Calculated properties

trisilicon tetranitride (Si3N4) (P63/m, No. 176), structure type: β-Si3N4, biaxial loading, εxx = εyy > 0, σzz = 0, z ⊥ (11-20) by RPBE -> mean in-plane true stress (at 12% biaxial strain) 37.6 GPa, mean in-plane true stress (at 14% biaxial strain) 40.7 GPa, mean in-plane true stress (at 16% biaxial strain) 43.1 GPa
CoSi2 (Fm-3m), fluorite-type structure, in biaxial tension in (100), equal strains in the plane, free along its normal by r²SCAN -> mean in-plane true stress (at 12% biaxial strain) 24.7 GPa
Ru (P63/mmc), in biaxial tension in (10-10), equal strains in the plane, free along its normal by RPBE (remark: past the first instability in r2SCAN) -> mean in-plane true stress (at 15% biaxial strain) 38.2 GPa, mean in-plane true stress (at 16% biaxial strain) 36.3 GPa
molybdenum (Mo) (Im-3m, No. 229), (111) biaxial tension, equal in-plane strains, zero out-of-plane normal stress by RPBE -> mean in-plane true stress (at 0.8% biaxial strain) 2.97 GPa, mean in-plane true stress (at 2% biaxial strain) 7.30 GPa, mean in-plane true stress (at 4% biaxial strain) 14.0 GPa
hafnium(IV) oxide (HfO2) (P21/c, No. 14), baddeleyite phase, a < b < c, β = 100°, equibiaxial tensile strain in the (010) plane, relaxed along the plane normal by RPBE -> mean in-plane true stress (at 0.8% biaxial strain) 2.35 GPa, mean in-plane true stress (at 2% biaxial strain) 5.84 GPa, mean in-plane true stress (at 4% biaxial strain) 9.75 GPa
elemental silicon (Si) (Fd-3m, No. 227), (110) biaxial tension, equal in-plane strains, zero out-of-plane normal stress by r²SCAN -> mean in-plane true stress (at 0.8% biaxial strain) 1.75 GPa, mean in-plane true stress (at 2% biaxial strain) 4.24 GPa, mean in-plane true stress (at 4% biaxial strain) 7.98 GPa, mean in-plane true stress (at 6% biaxial strain) 11.2 GPa, mean in-plane true stress (at 8% biaxial strain) 13.8 GPa, mean in-plane true stress (at 10% biaxial strain) 15.8 GPa
MoSi2 (I4/mmm), C11b structure, in biaxial tension in (100), equal strains in the plane, free along its normal by r²SCAN (remark: past the first instability in r2SCAN) -> mean in-plane true stress (at 10% biaxial strain) 30.8 GPa, mean in-plane true stress (at 12% biaxial strain) 31.8 GPa, mean in-plane true stress (at 13% biaxial strain) 31.6 GPa, mean in-plane true stress (at 13.5% biaxial strain) 31.5 GPa, mean in-plane true stress (at 14% biaxial strain) 30.5 GPa
aluminum(III) oxide (Al2O3) (R-3c, No. 167), corundum lattice, balanced biaxial tensile strain parallel to (0001), unconstrained out of plane by r²SCAN (remark: past the first instability in r2SCAN) -> mean in-plane true stress (at 16% biaxial strain) 54.8 GPa, mean in-plane true stress (at 18% biaxial strain) 55.4 GPa, mean in-plane true stress (at 19.1% biaxial strain) 55.2 GPa, mean in-plane true stress (at 19.6% biaxial strain) 55.0 GPa, mean in-plane true stress (at 20% biaxial strain) 54.7 GPa, mean in-plane true stress (at 20.5% biaxial strain) 54.2 GPa
gallium monoarsenide (GaAs) (F-43m, No. 216), (111) biaxial tension, equal in-plane strains, zero out-of-plane normal stress by RPBE -> mean in-plane true stress (at 24% biaxial strain) 9.42 GPa
indium monophosphide (InP) (F-43m, No. 216), (111) biaxial tension, equal in-plane strains, zero out-of-plane normal stress by GGA-PBEsol -> mean in-plane true stress (at 0.8% biaxial strain) 1.08 GPa, mean in-plane true stress (at 2% biaxial strain) 2.60 GPa, mean in-plane true stress (at 4% biaxial strain) 4.84 GPa, mean in-plane true stress (at 6% biaxial strain) 6.74 GPa, mean in-plane true stress (at 8% biaxial strain) 8.26 GPa, mean in-plane true stress (at 10% biaxial strain) 9.45 GPa
gallium mononitride (GaN) (P63mc, No. 186), B4 structure, biaxial tension with εxx = εyy and σzz = 0, z ⊥ (0001) by GGA-PBEsol -> mean in-plane true stress (at 0.8% biaxial strain) 3.33 GPa, mean in-plane true stress (at 2% biaxial strain) 7.89 GPa, mean in-plane true stress (at 4% biaxial strain) 14.6 GPa, mean in-plane true stress (at 6% biaxial strain) 20.0 GPa, mean in-plane true stress (at 8% biaxial strain) 24.2 GPa, mean in-plane true stress (at 10% biaxial strain) 27.5 GPa
TiSi2 (Fddd), C54 structure, axes b < a < c, in biaxial tension in (010), equal strains in the plane, free along its normal by r²SCAN (remark: past the first instability in r2SCAN) -> mean in-plane true stress (at 10% biaxial strain) 19.9 GPa, mean in-plane true stress (at 12% biaxial strain) 20.4 GPa, mean in-plane true stress (at 14% biaxial strain) 20.6 GPa, mean in-plane true stress (at 16% biaxial strain) 20.5 GPa, mean in-plane true stress (at 18% biaxial strain) 20.2 GPa, mean in-plane true stress (at 20% biaxial strain) 19.9 GPa
WSi2 (I4/mmm), C11b structure, in biaxial tension in (100), equal strains in the plane, free along its normal by GGA-PBEsol (remark: past the first instability in r2SCAN) -> mean in-plane true stress (at 10% biaxial strain) 30.5 GPa, mean in-plane true stress (at 11.2% biaxial strain) 31.1 GPa, mean in-plane true stress (at 12% biaxial strain) 31.0 GPa, mean in-plane true stress (at 12.5% biaxial strain) 30.3 GPa, mean in-plane true stress (at 13% biaxial strain) 28.7 GPa, mean in-plane true stress (at 14% biaxial strain) 23.8 GPa
aluminium nitride (AlN) (P63mc, No. 186), B4 structure, biaxial tension with εxx = εyy and σzz = 0, z ⊥ (11-20) by RPBE -> mean in-plane true stress (at 0.8% biaxial strain) 3.07 GPa, mean in-plane true stress (at 2% biaxial strain) 7.58 GPa, mean in-plane true stress (at 4% biaxial strain) 14.7 GPa, mean in-plane true stress (at 6% biaxial strain) 20.9 GPa, mean in-plane true stress (at 8% biaxial strain) 26.3 GPa, mean in-plane true stress (at 10% biaxial strain) 30.5 GPa
nickel monoaluminide (NiAl) (Pm-3m, No. 221), (100) biaxial tension, equal in-plane strains, zero out-of-plane normal stress by RPBE -> mean in-plane true stress (at 0.8% biaxial strain) 1.25 GPa, mean in-plane true stress (at 2% biaxial strain) 3.26 GPa, mean in-plane true stress (at 4% biaxial strain) 6.58 GPa, mean in-plane true stress (at 6% biaxial strain) 9.77 GPa
NiSi (Pnma), MnP-type structure, axes b < a < c, in biaxial tension in (100), equal strains in the plane, free along its normal by RPBE (remark: not well converged with the k-mesh, so an early peak may not be real) -> mean in-plane true stress (at 0.8% biaxial strain) 1.97 GPa, mean in-plane true stress (at 2% biaxial strain) 4.49 GPa, mean in-plane true stress (at 4% biaxial strain) 7.98 GPa, mean in-plane true stress (at 5% biaxial strain) 9.72 GPa, mean in-plane true stress (at 6% biaxial strain) 11.0 GPa, mean in-plane true stress (at 7% biaxial strain) 11.5 GPa
SiO2 (P3121), α-quartz structure, in biaxial tension in (0001), equal strains in the plane, free along its normal by r²SCAN -> mean in-plane true stress (at 26% biaxial strain) 34.5 GPa, mean in-plane true stress (at 28% biaxial strain) 38.6 GPa, mean in-plane true stress (at 30% biaxial strain) 42.8 GPa, mean in-plane true stress (at 32% biaxial strain) 46.8 GPa
Ge (Fd-3m), in biaxial tension in (111), equal strains in the plane, free along its normal by RPBE -> mean in-plane true stress (at 0.8% biaxial strain) 1.06 GPa, mean in-plane true stress (at 2% biaxial strain) 2.48 GPa, mean in-plane true stress (at 4% biaxial strain) 4.42 GPa, mean in-plane true stress (at 6% biaxial strain) 5.98 GPa, mean in-plane true stress (at 8% biaxial strain) 7.24 GPa, mean in-plane true stress (at 10% biaxial strain) 8.16 GPa
copper (Cu) (Fm-3m, No. 225), (111) biaxial tension, equal in-plane strains, zero out-of-plane normal stress by RPBE -> mean in-plane true stress (at 0.8% biaxial strain) 1.79 GPa, mean in-plane true stress (at 2% biaxial strain) 4.15 GPa, mean in-plane true stress (at 4% biaxial strain) 7.20 GPa, mean in-plane true stress (at 6% biaxial strain) 9.35 GPa, mean in-plane true stress (at 8% biaxial strain) 10.9 GPa, mean in-plane true stress (at 10% biaxial strain) 11.9 GPa
elemental rhodium (Rh) (Fm-3m, No. 225), (110) biaxial tension, equal in-plane strains, zero out-of-plane normal stress by RPBE (remark: past the first instability in r2SCAN) -> mean in-plane true stress (at 10% biaxial strain) 29.6 GPa, mean in-plane true stress (at 12% biaxial strain) 31.3 GPa, mean in-plane true stress (at 14% biaxial strain) 32.0 GPa, mean in-plane true stress (at 16% biaxial strain) 31.7 GPa, mean in-plane true stress (at 18% biaxial strain) 30.7 GPa
titanium(III) nitride (TiN) (Fm-3m, No. 225), (100) biaxial tension, equal in-plane strains, zero out-of-plane normal stress by GGA-PBEsol (remark: past the first instability in r2SCAN) -> mean in-plane true stress (at 6% biaxial strain) 29.5 GPa, mean in-plane true stress (at 8% biaxial strain) 34.5 GPa, mean in-plane true stress (at 10% biaxial strain) 38.2 GPa, mean in-plane true stress (at 12% biaxial strain) 40.6 GPa, mean in-plane true stress (at 14% biaxial strain) 41.6 GPa, mean in-plane true stress (at 16% biaxial strain) 41.8 GPa
tantalum(III) nitride (TaN) (P-6m2, No. 187), isostructural with WC, stretched biaxially to equal strains in the (11-20) plane, thickness free to change by GGA-PBEsol -> mean in-plane true stress (at 0.8% biaxial strain) 6.36 GPa, mean in-plane true stress (at 2% biaxial strain) 15.3 GPa, mean in-plane true stress (at 4% biaxial strain) 28.5 GPa, mean in-plane true stress (at 6% biaxial strain) 39.2 GPa, mean in-plane true stress (at 8% biaxial strain) 47.1 GPa, mean in-plane true stress (at 10% biaxial strain) 52.3 GPa
carborundum (SiC) (P63mc, No. 186), 4H structure, (11-20) plane under equal biaxial tensile strain, unconstrained out of plane by GGA-PBEsol -> mean in-plane true stress (at 0.8% biaxial strain) 4.30 GPa, mean in-plane true stress (at 2% biaxial strain) 10.4 GPa, mean in-plane true stress (at 4% biaxial strain) 19.5 GPa, mean in-plane true stress (at 6% biaxial strain) 27.2 GPa, mean in-plane true stress (at 8% biaxial strain) 33.5 GPa, mean in-plane true stress (at 10% biaxial strain) 38.4 GPa
Al (Fm-3m), in biaxial tension in (110), equal strains in the plane, free along its normal by GGA-PBEsol -> mean in-plane true stress (at 0.8% biaxial strain) 1.05 GPa, mean in-plane true stress (at 2% biaxial strain) 2.51 GPa, mean in-plane true stress (at 4% biaxial strain) 4.71 GPa, mean in-plane true stress (at 6% biaxial strain) 6.57 GPa, mean in-plane true stress (at 8% biaxial strain) 8.13 GPa, mean in-plane true stress (at 10% biaxial strain) 9.35 GPa